First-principles data

LDA (VWN) predicts that VTaGe₄ (C2/m) (under an applied pressure of 5 GPa) has a near-Fermi-level density of states (DOS, window half-width ≈ 0.2 eV) of 0.347 states/eV per atom.

r2SCAN-L predicts that Ra₂YMoO₆ (Fm-3m) has a theoretical band-gap energy of 0.00 eV.

PBEsol predicts that BaMnGa2Ge (P4/mmm) (+1.2% biaxial strain in the (100) plane) has a V/N of 20.7 Å3/atom.

PBEsol gives Pt₂NiGa (P4/mmm) a near-Fermi-level density of states (DOS, window half-width ≈ 0.2 eV) of 0.806 states/eV per atom, an avg. Fermi velocity v_F of 2.914 10⁵ m/s, a spin polarization P close to the Fermi level of -10.45 %, an isotropic shear modulus μ (Hill approximation) of 88.38 GPa, an E_Hill of 234.9 GPa and an elastic tensor component C11 of 327.7 GPa.

HISS predicts that Pb₂CdSSe₂ (Imm2) has a theoretical lowest direct bandgap of 1.823 eV.

LDA gives Lu₂CS (P6₃/mmc) (fixed Sc₂CS cell) a near-Fermi-level density of states (DOS, window half-width ≈ 0.2 eV) of 0.129 states/eV per atom.

r2SCAN+rVV10 gives defect stannite zinc gallium selenide a formation enthalpy of -0.75 eV atom⁻¹.

r²SCAN gives NiCo₂Ga₃ (P4/mmm) a near-Fermi-level density of states (DOS, window half-width ≈ 0.2 eV) of 0.446 states/eV per atom, an isotropic shear modulus μ (Hill approximation) of 70.83 GPa, an E_Hill of 189.2 GPa, an elastic tensor component C11 of 282.3 GPa, an elastic tensor component C12 of 126.2 GPa and an elastic tensor component C13 of 176.5 GPa.

PET-OMAD-S (machine-learned potential) gives Zn2In3AlO8 (R-3m) (remark: without LO-TO splitting) an ω_max(Γ) of 612 cm⁻¹.

r²SCAN predicts that ScIn₂GaO₆ (P-6m2) has a minimum optical phonon frequency ω_min at the Γ point (imaginary modes negative) of 80.40 cm⁻¹, a direction-averaged lattice contribution to the thermal conductivity at 300 K of 13.20 W m-1 K-1, a phonon thermal conductivity κ_ph in the plane normal to c at 300 K of 14.14 W m-1 K-1, a phonon thermal conductivity along the c-axis at 300 K of 11.32 W m-1 K-1 and an average lattice thermal conductivity of the isotopically pure crystal at 300 K of 13.23 W m-1 K-1.

PET-OMat-S (machine-learned potential) gives MgCo4Te2Se3 (P1) a V/N of 19.6 Å3/atom.

r2SCAN+SOC gives V3Pd2 (I4/mmm) a formation enthalpy of -0.23 eV atom⁻¹.